Simulation summary

crystal	space group	case	method	remark	result
inverse Heusler CoFe$_{2}$Ge	-	substitutional beryllium impurity at the cobalt site, 1 in 8	GGA-PBEsol	doubtful	total spin moment m$_{s}$ of the cell 38.75 μB
(010) monoclinic CdCu$_{2}$GeS$_{3}$Te surface	Cm	4.0 Å film	HSE06	-	E$_{vac}$ − E$_{VBM}$ 6.21 eV
monoclinic CrCoP$_{2}$	P2$_{1}$/m	-	r2SCAN+SOC	-	DOS within ~0.2 eV of E$_{F}$ 0.599 states/eV per atom
Pt3TeS2Se3	P3m1	-	r2SCAN+D3(BJ)	-	unit-cell parameter a 3.715 Å; length of lattice vector c 15.69 Å